Computed values

Q: What does SevenNet-l3i5 (machine-learned potential) give for Pt3S4 (Pm-3n)?
A: The volume is 20.5 Å³ per atom.

Task: estimate the LDA result for Cu5 Sb1 (C2/m).
Answer: volume 12.9 Å³ per atom